* rhombohedral antimony telluride, Zn interstitial: DD-RSH-CAM (remark: a further charge may be stable; a lower state may be missing; this method missed its lab check) highest stable charge 2 e, lowest stable charge 0.00 e
* diamond cubic silicon, substitutional Li dopant: HSE06 hybrid DFT highest stable charge 1 e